Computed values

CaYPd4Si2P2 [P4mm], superlattice, 1/1 stacking
functional: BLYP
remark: doubtful: it includes the strain energy of another functional's geometry
formation energy: -0.79 eV/atom

ScGaN2 (scandium gallium nitride) [Pmc21]
functional: PBEsol
formation energy: -1.14 eV/atom

Ni2BC [Amm2], superlattice, 1/1 stacking
functional: SCAN
formation energy: 0.15 eV/atom

Hg2Cd2S2TeSe [R3m], superlattice, 1/1 stacking
functional: r2SCAN
formation energy: -0.42 eV/atom